ωB97M-V with measured sublimation enthalpies and rev-vdW-DF2's formation energy of the solid predicts that the reaction MoO2Br2(g) + 3 SiHCl3(g) + 5 H2(g) → MoSi2(s) + SiBr2(g) + 9 HCl(g) + 2 H2O(g) (remark: this method missed its lab check) has a reaction enthalpy at 298 K of 4.39 eV.
ωB97M-V with measured sublimation enthalpies predicts that the reaction Ru(hfac)2(CO)2(g) + 12 O3(g) + 5 H2(g) → Ru(s) + 6 CO2(g) + 6 CO(g) + 12 O2(g) + 12 HF(g) (hfac: hexafluoroacetylacetonate) (remark: this method missed its lab check) has a reaction enthalpy at 298 K of -50.14 eV.